compound & method & remark & shortest bond from adsorbate Pt to surface Pt [Å] & Pt-P bond length within the adsorbate [Å] & longest F-P bond length within the adsorbate [Å] \\
\hline
Pt(PF3)3 on the (111) surface of platinum & rev-vdW-DF2 & some starts fell apart, so it may be short-lived & 2.70 & 2.29 & 1.58 \\